DFT results

monoclinic YSc<sub>2</sub>Hf<sub>3</sub>N<sub>6</sub> (010) (C2/m), 9.6 Å thick layer
functional: DFT-PBEsol
workfunction: 2.8 eV